Computed values

## In4Ga2NAs5 (space group #5)
PBE+D3(BJ) results
volume: 24.2 Å³ per atom